Simulation summary

## D022 VPd₃ [No. 139]
PBEsol results
D(E) averaged from about 0.2 eV below to about 0.2 eV above EF: 0.835 states/eV per atom
mean Fermi velocity ⟨vF⟩: 2.907 10⁵ m/s
spin polarisation of the electronic states near the Fermi level: 21.11 %
maximum spin magnetic moment on a single atom: 0.348 μ_B

## rhombohedral CoAgBi₆ [No. 148]
BEEF-vdW results
D(E) averaged from about 0.2 eV below to about 0.2 eV above EF: 0.758 states/eV per atom

## cubic Zr₃TiO₈ [No. 215], +2.4% equibiaxial strain in (001), other strain components zero
LDA+U results
computed smallest direct gap: 3.462 eV

## Fe7Co2 [P-3m1], +1.5% biaxial strain in the (0001) plane
LDA results
D(E) averaged from about 0.2 eV below to about 0.2 eV above EF: 0.828 states/eV per atom
spin polarisation of the electronic states near the Fermi level: 14.24 %
maximum spin magnetic moment on a single atom: 2.479 μ_B

## tetragonal lead tetroxide, (100) plane strained biaxially by +1%
r2SCAN results
ΔE vs. the undeformed cell: 0.471 meV/atom
⟨σ∥⟩ (tension positive): 0.444 GPa

## rhombohedral RuGaCl₆ [No. 148], (0001) plane strained biaxially by -3%
r2SCAN results
total magnetic moment per atom: 0.1 μ_B/atom

## SrCaFeGeO6 [P4/nmm]
PBEsol results
formation energy: -2.2 eV atom⁻¹

## monoclinic Al₂Te₂S₃ [No. 12], lattice fixed to that of Ga₂Te₂S₃
optB86b-vdW results
remark: doubtful
conduction-band effective mass: 0.59 mₑ

## trigonal AuNiCo₆In₄ [No. 156]
MACE-MPA-0 (machine-learned potential) results
bulk modulus B: 125 GPa

## monoclinic SbO₂ (antimony(III,V) oxide) [No. 15], lattice fixed to that of BiO₂
PBEsol results
remark: without LO-TO splitting
ω_max(Γ): 667 1/cm

## CAsF5N2OS2 [P21/c]
rVV10 results
conduction-band effective mass: 4.87 mₑ

## PtNi2Cu3 [Amm2], +3.38% shear strain between [001] and [100]
r2SCAN results
avg. NN distance rNN: 2.478 Å
minimum first-shell coordination distance d_min of Pt: 2.573 Å
first-shell Pt bond distance (max.): 2.635 Å

## trigonal YSiTe₃ [No. 162]
HSE06+D3 results
computed smallest direct gap: 1.735 eV

## Ca2CuF8 [C2/m], +3% biaxial strain in the (010) plane
r2SCAN results
a-axis lattice constant: 9.765 Å
unit cell dimension b: 7.091 Å
c-axis length: 4.572 Å
mass per unit volume: 3.303 g/cc
avg. NN distance rNN: 1.993 Å
first-shell Ca bond distance (max.): 2.532 Å

## trigonal Hf₃S₅Te [No. 156], +3.6% equibiaxial strain in (0001), other strain components zero
r²SCAN+D3(BJ) results
ΔE vs. the undeformed cell: 27.56 meV/atom
⟨σ∥⟩ (tension positive): 5.043 GPa

## In4NAs2Sb [P-4m2]
HSE06 results
remark: doubtful: it includes the strain energy of another functional's geometry
formation energy: 0.0 eV atom⁻¹

## cubic PuGa₃ [No. 221]
LDA results
D(E) averaged from about 0.4 eV below to about 0.4 eV above EF: 1.132 states/eV per atom
maximum spin magnetic moment on a single atom: 5.024 μ_B

## tetragonal RuNi₂Pt₂Pd [No. 123], (001) plane strained biaxially by -2%
HSEsol results
D(E) averaged from about 0.2 eV below to about 0.2 eV above EF: 0.498 states/eV per atom
spin polarisation of the electronic states near the Fermi level: -19.33 %
maximum spin magnetic moment on a single atom: 1.203 μ_B

## tetragonal Fe₄CoNi₃ [No. 99]
MEAM (force field) results
bulk modulus B: 181 GPa

## tetragonal RbCl₂ [No. 139]
PET-MAD-S 1.6 (machine-learned potential) results
V/N: 35 Å³ per atom

## trigonal CoNi₃Ag₂ [No. 156]
EAM (force field) results
V/N: 13 Å³ per atom

## orthorhombic MgHg₂Zn₃Te₆ [No. 25], under 2 GPa pressure
HSE06 results
a-axis lattice constant: 4.413 Å
unit cell dimension b: 4.419 Å
c-axis length: 18.78 Å
mass per unit volume: 6.291 g/cc
avg. NN distance rNN: 2.682 Å
minimum first-shell coordination distance d_min of Te: 2.640 Å

## trigonal Sn₂BO₃Br [No. 150], lattice fixed to that of Pb₂BO₃Br
r2SCAN results
bulk modulus B: 27 GPa

## tetragonal Ti₄Mn₂Ir₄NiPtAl₄ [No. 121], lattice fixed to that of Hf₄Mn₂Ir₄NiPtAl₄
HSE03 results
computed energy band gap: 0.0 eV